Calculated properties

r²SCAN+rVV10 predicts that polar orthorhombic (Pca21) HfO2 with Be on 3.12% of the cation sites and compensating vacancies on 1.56% of the O sites ((001) film at +2% biaxial strain, one quasi-random Hf31BeO63 cell, uniform polarization reversal through the tetragonal structure) (remark: not checked against measurements; the tetragonal structure is no minimum here, so the path may pass by others) has an energy of the switched state referenced to the as-built state, dopants staying on the same sites of 2.7 meV per formula unit and a spontaneous polarisation along c, taken as half the switched charge of 42.5 μC/cm2.